{"formula": "BaTl₆", "sg": "#166", "xc": "r2SCAN", "energy width of the hyperbolic regime [eV]": 0.00, "CIELAB chroma C*_ab": 4, "color coordinate L*": 89, "CIELAB red–green component": 0.00, "yellowness (b*)": 4, "lowest plasma energy E_p over electric-field directions [eV]": 5.14}
{"formula": "YB2C", "sg": "P42/mbc", "xc": "r2SCAN+rVV10", "energy width of the hyperbolic regime [eV]": 0.00, "CIELAB chroma C*_ab": 7, "color coordinate L*": 64, "CIELAB red–green component": 2, "yellowness (b*)": 7, "lowest plasma energy E_p over electric-field directions [eV]": 1.85}